First-principles data

Formula, System, Theory, Remark, Log10 of the forward rate constant in s⁻¹ (200 °C), Log10 of the forward rate constant in s⁻¹ (300 °C), Log10 of the forward rate constant in s⁻¹ (400 °C), "Log10 of the backward rate constant in s⁻¹ (300 °C, per site at unit coverages)"
the reaction H2O* → OH* + H* on Mo(321) precovered with 1.2 C6H6 per nm², 1.67 nm² cell, harmonic transition-state theory on rev-vdW-DF2, this method missed its lab check on clean surfaces' barriers, 9.8, 10.4, 10.7, -4.4